DFT results

HISS predicts that a silicon-on-nitrogen antisite paired with boron incorporated on the silicon sublattice in beta-silicon nitride in P6$_{3}$/m, #176 (on the N site with 3 Si neighbours at a mean 1.73 Å, net spin 0 μB at charge +2 and 1 μB at charge +1) (remark: such values missed their lab check) has a relaxation energy (charge +2, from the geometry of charge +1) of 1.41 eV, a Huang Rhys factor (charge +2, from the geometry of charge +1) of 29, an effective phonon energy (charge +2, along the +2/+1 configuration coordinate) of 43 meV, a relaxation energy (charge +1, from the geometry of charge +2) of 1.77 eV, a Huang Rhys factor (charge +1, from the geometry of charge +2) of 37 and an effective phonon energy (charge +1, along the +2/+1 configuration coordinate) of 44 meV.
rev-vdW-DF2//r²SCAN+rVV10 predicts that the reaction H* + H* → H2(g) (recombinative desorption) at the two atoms of the upper terrace's last dimer (Si-H and Ge-H) on Si(001)-(2×1):H with rebonded SB steps (4.73 nm² cell) (remark: r2SCAN+rVV10 missed its lab check on barriers) has an activation barrier of 1.99 eV and a reverse barrier (from the adsorbed products) of 0.57 eV.
r²SCAN+rVV10 gives initially bare CoSi2(111), ending in a Si-Co-Si trilayer, after adsorbing 8.2 Br per nm² (1.10 nm² cell) (remark: from a provisional projection) a mean ICOHP of the intact back bonds to Co before the modification (surface Si bonded to 1 Br of the added atoms) of -2.43 eV and a mean ICOHP of the intact back bonds to Co after the modification (surface Si bonded to 1 Br of the added atoms) of -1.72 eV.
HSE06 on r²SCAN geometries predicts that an In atom (bonded to 4 O and 1 H; to 5 O without the defect; 1.97 Å from the defect) at an O vacancy holding one H (charge +1; as H on metal; the missing O was bonded to 3 In and 1 Ga; nearest metals In at 2.1 Å, In at 2.1 Å, Ga at 2.4 Å, In at 2.6 Å and In at 3.6 Å) in amorphous In-Ga oxide (In:Ga = 3:1) (remark: such values missed their lab check, which had only other elements; a learned potential made the glass) has a quadrupole coupling C_Q of ¹¹⁵In of -215 MHz.
DFT-r2SCAN gives a (110) slab of quicklime (CaO) in Fm-3m, #225 (15.2 Å slab, with a stepped cut in a cell of 4.79 × 6.78 Å, for the O atom 1.58 Å below the outermost atom) a Bader charge of -1.51 e and a shortest O-Ca distance of 2.245 Å.
rev-vdW-DF2 predicts that adsorbed SiHI$_{2}$ on the mixed Ru/Si-terminated (110) surface of CsCl-type RuSi with a precoverage of 12.3 O atoms per nm² (0.97 nm² cell) (remark: the surface itself rearranges; the layer rearranges into a lower form than its reference; the search may have missed a lower arrangement of the layer; may include a further rebuilding of the surface) has a net Bader charge on the adsorbate of 0.16 e, a work function change on adsorption of 0.02 eV and a highest harmonic wavenumber of the adsorbate of 2122 cm-1.
optB88-vdW on rev-vdW-DF2 geometries gives an ordered monolayer of the sulfonic acid C6H6O3S (R-SO3H → RSO3* + ½ H2, R = phenyl) on clean Cu(100) (4.51 molecules per nm², 2 per cell) (remark: not checked against measurements) a reaction energy per molecule (from the uncoated surface and the gas, negative if favourable) of -1.91 eV.
transition-state theory on RPBE with PBEsol's prefactor predicts that a single W adatom at a close-packed step of Rh(100) (remark: the same calculation in r2SCAN+rVV10 missed its lab check on barriers; the adatom is metastable, as it's lower once it enters or rearranges the surface; the prefactor is assumed, and may be tenfold off) has a rate per path of descending the step by exchange (25 °C) of 3.9e+06 s⁻¹, a rate per path of descending the step by exchange (100 °C) of 5.6e+07 s⁻¹, a rate per path of descending the step by exchange (250 °C) of 1.2e+09 s⁻¹ and a rate per path of descending the step by exchange (400 °C) of 6.5e+09 s⁻¹.
DFT-PBEsol gives the band of the Ga-O stretch of OH bonded to Ga (one mode per cell) at the reacting site before the step O-H* + O-SiMe2(NMe2)* → (O)2SiMe2* + HNMe2 (earlier: SiMe2(NMe2)2 binds at O-H and loses NMe2 as HNMe2) on amorphous InGaZnO$_{4}$ with 6.9 OH/nm² (1.2 nm² cell) (remark: such values missed their lab check in r2SCAN+rVV10; one small patch, and a learned potential made the glass) a harmonic wavenumber of 594 cm-1.
DFT-HSE06 predicts that phosphorus incorporated on the sulfur sublattice in zinc-blende ZnS in F-43m, #216 (net spin 0 μB at charge +3 and 1 μB at charge +2) (remark: it has rearranged away from the named sites; one charge is never the lowest (negative U); one vibration describes it poorly; such barriers missed their lab check, and real ones can be far lower) has a classical capture barrier from the configuration-coordinate curves (hole capture at charge +2) of 0.67 eV.
DFT-r2SCAN predicts that a fluorine interstitial paired with interstitial carbon in 4H-silicon carbide in P6$_{3}$mc, #186 (4H polytype, charge -2, Cs symmetry) (remark: further local modes may be missing) has a bond length C-C (at the defect) of 1.441 Å, a mean distance from F to 3 Si neighbours (for the defect's F) of 1.918 Å and a net spin moment of 1 μB.
DFT-r2SCAN gives silicon incorporated on the aluminum sublattice paired with scandium incorporated on the aluminum sublattice in aluminum nitride (AlN) (in its lowest form at each charge) (remark: not checked against measurements) a relaxation volume (charge +1, Fermi level at the valence band top) of 3.6 Å³, a relaxation volume (charge +1, Fermi level at the conduction band bottom) of 10.4 Å³, a slope of the formation energy with tensile biaxial strain in the (001) plane (charge +1, Fermi level at the valence band top) of -20 meV/%, a slope of the formation energy with tensile strain under uniaxial stress along [100] (charge +1, Fermi level at the valence band top, minimum over orientations) of -23 meV/% and a slope of the formation energy with tensile strain under uniaxial stress along [100] (charge +1, Fermi level at the valence band top, maximum over orientations) of 2 meV/%.
HSE06 on r²SCAN geometries gives heavily tin-doped AlN (P63mc, 2.78% of the aluminum replaced, 1.3×10²¹ dopant atoms/cm³) (periodic array of neutral dopants, at the undoped r2SCAN lattice, no spin-orbit coupling) (remark: not checked against measurements) a shift of the valence band edge on doping (aligned at the host's cores) of -0.011 eV, a spectral weight kept by the valence band edge of 90 %, a share of the valence band edge on Sn of 1.4 % and a spin splitting of the valence band edge (minority minus majority) of 0.063 eV.
LAK on r²SCAN geometries predicts that an O atom (bonded to 1 Ga and 3 Zn; 3.18 Å from the defect) at an O vacancy holding one H (charge -1; as H on metal; the missing O was bonded to 1 Ga and 3 Zn; nearest metals Zn at 1.9 Å, Zn at 2.0 Å, Ga at 2.1 Å, Zn at 2.7 Å and Ga at 2.8 Å) in a-InGaZnO (In:Ga:Zn = 1:3:6) (remark: such values missed their lab check; a learned potential made the glass; metals trap two of the electrons, and in HSE06 such forms are almost never as stable as charge +1; the sign means little, as η is near 1) has a quadrupole coupling C_Q of ¹⁷O of 2.41 MHz.
r²SCAN on HSE06 geometries gives interstitial oxygen paired with molybdenum incorporated on the indium sublattice in bixbyite indium(III) oxide in Ia-3, #206 (charge 0, spin 1/2, on the In site with 6 O at a mean 2.19 Å, about C1 symmetry, nucleus: In with 6 O at 2.12 to 2.22 Å, 3.66 Å from the atom with the most spin) a quadrupole coupling eQVzz/h of ¹¹⁵In of 216 MHz and a net spin on the atom (in its Voronoi cell) of 0.004 electrons.
DFT-PBEsol predicts that stepped V(110) with a close-packed step and a single V adatom (remark: functionals disagree on its spin) has an energy at the step's foot relative to the terrace of -0.887 eV.
LAK on r²SCAN geometries gives a Zn atom (bonded to 4 O; 3.49 Å from the defect) at an O vacancy holding one H (charge -1; as H on metal; the missing O was bonded to 2 Ga and 1 Zn; nearest metals Ga at 1.2 Å, Ga at 1.7 Å, Zn at 2.7 Å, Ga at 3.5 Å and Zn at 3.6 Å) in amorphous oxide of Ga and Zn in the atomic ratio 1:1 (remark: such values missed their lab check; a learned potential made the glass; metals trap two of the electrons) a quadrupole coupling C_Q of ⁶⁷Zn of 18.0 MHz.
HSE06-D3(BJ) on r²SCAN+rVV10 geometries gives one NH$_{3}$ molecule on free-standing monolayer 1H-MoS$_{2}$ with a vacancy of one Mo and all its six S neighbours (at the transition state for passing through) (remark: the gas bonds to the opening on its way, and may stay there; the molecule can also react with the sheet) a size of the largest atomic moment that opposes the main one (in its PAW sphere) of 1.15 μB, a size of the largest atomic moment (in its PAW sphere) of 1.23 μB and a calculated gap between the filled and empty levels at Γ (in a periodic sheet of 74 atoms) of 0.83 eV.
DFT-r2SCAN gives a phosphorus interstitial in titanium (Ti) in P6$_{3}$/mmc, #194 (under 1 bar of P2, if no compound forms) (remark: not checked against measurements; beyond the dilute limit, so only a formal value) a log10 of the solubility in P atoms per host atom (100 °C) of 23.2, a log10 of the solubility in P atoms per host atom (400 °C) of 10.7 and a log10 of the solubility in P atoms per host atom (800 °C) of 4.9.
ωB97M-V//r²SCAN+rVV10 predicts that the reaction Ge-H* + AlCl3 → Ge-AlCl2* + HCl (ligand exchange on a hydrogen-ended surface) on H-passivated Ge(100)-(2×1), each dimer atom bonded to one H (1.28 nm² cell) (remark: not checked against measurements; other bonds change too) has a reaction energy (from the separated reactants to the separated products) of 0.75 eV, a reaction energy (from the separated reactants to the adsorbed products, before desorption) of 0.30 eV and a desorption energy of the gaseous product of 0.46 eV.
DD-PBE0 on HSE06 geometries predicts that Ge on Al's site next to interstitial O in alpha-Al2O3 in R-3c (charge 0, spin 1/2, about C1 symmetry, nucleus: O with 1 Ge at 1.84 Å, 1 O at 1.85 Å and 2 Al at 1.90 to 2.02 Å, part of the defect, 1.85 Å from the atom with the most spin) (remark: this charge is never the stable one) has an isotropic ¹⁷O hyperfine coupling a of -74.1 MHz, an axial ¹⁷O hyperfine coupling b (A∥ = a + 2b) of -77.9 MHz, a quadrupole coupling eQVzz/h of ¹⁷O of 5.12 MHz and a net spin on the atom (in its Voronoi cell) of 0.431 electrons.
DFT-PBEsol predicts that randomly placed Mo atoms on Ta sites in Ta in Im-3m (12.0 per 100 lattice sites) has a typical distance from Mo to the nearest Mo of 3.03 Å, a typical distance from Mo to the nearest Ta of 2.76 Å and a typical distance from Ta to the nearest Ta of 2.81 Å.
optB88-vdW//rev-vdW-DF2 predicts that the reaction Ni(acac)2* → Ni(acac)* + acac* on Al/Ni-terminated NiAl(110) precovered with 21.9 Ni per nm² (1.64 nm² cell, acac: acetylacetonate) (remark: the same calculation in rev-vdW-DF2 missed its lab check on clean surfaces' barriers; the program warned about an electronic state; only an estimate, as no saddle converged) has an activation barrier from the adsorbed reactant of 0.85 eV.
DFT-HSE06 gives lutetium incorporated on the hafnium sublattice paired with indium incorporated on the hafnium sublattice in baddeleyite-type hafnia (net spin 1 μB at charge -1 and 0 μB at charge -2, in a metastable form at charge -1) (remark: one charge is never the lowest (negative U); the pair isn't bound at some charges) a transition level above valence band (-1/-2) of 0.69 eV and a transition level below conduction band (-1/-2) of 5.03 eV.